Computed values

| compound | symmetry | system | functional | density of states within about 0.4 eV of the Fermi level [states/eV per atom] |
|---|---|---|---|---|
| Ti4InC2P | P-6m2 | Sc substituting for Ti (site 2 of 2), 1 in 16 | r2SCAN | 0.467 |